* Al1 Pd8 Pt2 in No. 12: r²SCAN volume 14.8 Å³ per atom
* FrY5S8 in C2/m: r2SCAN+rVV10 volume 27.1 Å³ per atom
* Y2O2(SeO4) in I41/acd: r²SCAN volume 12.6 Å³ per atom
* Ca4IrGa in C2/c: r²SCAN volume 28.3 Å³ per atom
* F6 H3 O4 S1 Sb1 in No. 2: r2SCAN+rVV10 volume 11.5 Å³ per atom
* As2 Na2 Si1 in No. 72: r²SCAN volume 23.9 Å³ per atom
* Ca1 K2 Se4 U1 in No. 10: r2SCAN+rVV10 volume 29.4 Å³ per atom
* Au1 Ba1 Ca1 Sr2 in No. 123: r²SCAN volume 46.1 Å³ per atom